According to r2SCAN+rVV10, Fe₅MoGe₂ (P4̄m2, #115) has a mean density of states in a window of roughly ±0.4 eV centred on EF of 0.605 states/eV per atom, a spin polarisation near the Fermi level of 0.96 % and a maximum spin magnetic moment on a single atom of 2.832 Bohr magnetons.

According to PBEsol, fluorite-type CuAl₂ has a mean density of states in a window of roughly ±0.4 eV centred on EF of 0.291 states/eV per atom and a highest Γ-point phonon frequency of the simulation cell of 327.0 1/cm.

According to BLYP, CdPbS2 (P4/mmm) has a mean density of states in a window of roughly ±0.4 eV centred on EF of 0.176 states/eV per atom and a mixing enthalpy with respect to Fm3̄m PbS and Fm3̄m CdS of 57.28 meV per atom.

According to LDA, Mg₂RuIn₂Ga (C2/m, #12) has a mean density of states in a window of roughly ±0.4 eV centred on EF of 0.438 states/eV per atom.

According to LDA, Sr₃Li (Pm3̄m, #221) has a mean density of states in a window of roughly ±0.4 eV centred on EF of 1.056 states/eV per atom and a mixing enthalpy (reference states: Sr and Li, both in space group Fm3̄m) of 73.66 meV per atom.

At the BEEF-vdW level, MgMnPt₂ (Cmmm, #65) shows a mean density of states in a window of roughly ±0.4 eV centred on EF of 0.344 states/eV per atom, a spin polarisation near the Fermi level of -16.34 % and a maximum spin magnetic moment on a single atom of 3.926 Bohr magnetons.

According to LDA (VWN), MgZnZr₂Bi₂ (Imma, #74) has a mean density of states in a window of roughly ±0.4 eV centred on EF of 0.473 states/eV per atom.

At the BLYP level, CuAlO₂ (I4̄2d, #122) shows a mean density of states in a window of roughly ±0.4 eV centred on EF of 0.760 states/eV per atom.

According to HSE06, ErPdBi (F-43m) (remark: doubtful) has a mean density of states in a window of roughly ±0.4 eV centred on EF of 0.046 states/eV per atom and a spin polarisation near the Fermi level of 15.72 %.

At the AM05 level, ordered Hf₀.₅Ti₀.₅Ir₃ (Fm3̄m, #225) shows a mean density of states in a window of roughly ±0.4 eV centred on EF of 0.745 states/eV per atom.

At the HSE06 level, K₂TiH₅ (P4/mmm, #123) (remark: doubtful: the run may have ended in a false, metastable or unconverged electronic or spin state) shows a mean density of states in a window of roughly ±0.4 eV centred on EF of 0.327 states/eV per atom and a maximum spin magnetic moment on a single atom of 0.522 Bohr magnetons.

According to WC, Ti₂VCu (P4₂/mmc, #131) has a mean density of states in a window of roughly ±0.4 eV centred on EF of 1.089 states/eV per atom.